Simulation summary

According to r2SCAN+D3(BJ)-ATM, the (100) surface of MgZnO2 (P-4m2) (14.6 Å film) has an E_vac − E_CBM of 3.41 eV. According to HISS, a (110)-oriented tetragonal IrNi₃ surface (No. 123) (5.5 Å thick) has a calculated bandgap energy of 0.00 eV.